At the DFT-r2SCAN level, AcNiIn in C2/m shows a net magnetization of 0.00 μ_B/atom. At the r²SCAN+rVV10 level, Ti3Zn3O in Fd-3m shows a net magnetization of 0.00 μ_B/atom.